First-principles data

Compound  Symmetry  Functional  g(EF) [per eV per atom]
Y4SbSe3  Cmmm  r2SCAN+rVV10  0.42
Ti3NiAl2O  Fd-3m  DFT (r2SCAN)  0.52
monoclinic CuTiTe2 (copper titanium telluride)  P2_1/m, monoclinic  DFT (r2SCAN)  0.19
tetragonal Eu-Cu-Al compound EuCu4Al8  I4/mmm, tetragonal  DFT (r2SCAN)  0.22
Cr5Ta3N4  P4mm  DFT (r2SCAN)  0.26
rhombohedral Mg2Rh3As (magnesium rhodium arsenide)  R-3m, rhombohedral  DFT (r2SCAN)  0.56
orthorhombic Hf-Ga-Al compound Hf4Ga3Al  Pmm2, orthorhombic  DFT (r2SCAN)  0.48
Cs2CaCu3F12  R-3m  DFT (r2SCAN)  0.22